Simulation summary

[HSE06] NaBaSrO6I in F-43m, no. 216 (remark: doubtful: it includes the strain energy of another functional's geometry): ΔH_mix relative to NaBa2O6I (Fm-3m) and NaSr2O6I (Fm-3m) = 6.228 meV atom⁻¹